| Formula | Symmetry | System | Method | Result |
|---|---|---|---|---|
| PtNi₄Cu₄(100) slab | I4/mmm | 15.2 Å film | HSE06 | net magnetization 0.42 μ_B/atom |
| YC | C2/m | neutral V_Y center (5-fold site), 24-atom cell, C-rich | PBEsol | energy of formation 3.17 eV |